Computed values

Within DFT (LDA), the La$_{2}$OSe$_{2}$(100) surface [No. 36] (8.3-Å-thick slab) is found to have an ionization potential of 4.7 eV. Within DFT-HSE06, the PtGeTe(001) surface [No. 198] (12.5-Å-thick slab) is found to have an ionization potential of 4.9 eV. The (010) surface of Ba3In2Bi4 [C2/m] (7.4 Å film) was studied in DFT-r2SCAN, where its ionization potential equals 3.5 eV. the MgAg$_{2}$SiSSe$_{3}$(010) surface [No. 8] (16.2-Å-thick slab) was studied in PBEsol+D3(BJ), where its ionization potential equals 5.7 eV.